Calculated properties

Within HSE06, ZrAgZn (P-62m, no. 189) is found to have a calculated Eg of 0.00 eV.
Ni3Cu2Ga (Cmmm, no. 65) (+2% [001] uniaxial strain) was studied in LDA, where its density of electronic states g(E) within roughly 0.2 eV on either side of the Fermi level equals 0.592 states/eV per atom.